Simulation summary

## SnPtSe4 (space group P2/m)
DFT-LDA results
electronic DOS in a window of about ±0.2 eV centered on the Fermi energy: 0.382 states/eV per atom

## Y2Zr2Ir4AlGa (space group C222)
HISS results
remark: doubtful: the cell and its end members may not have kept one structure
mixing enthalpy with respect to I-4m2 YZrIr2Al and I-4m2 YZrIr2Ga: 0.733 meV/atom

## InGaB2N4 (space group Amm2)
r2SCAN meta-GGA results
hole eff. mass (directional harmonic avg.): 0.515 m_e

## Ga4AlAs2N3 (space group P1)
DFT-LDA results
mixing enthalpy with respect to I-4 Ga4AlN5 and I-4 Ga4AlAs5: 193.8 meV/atom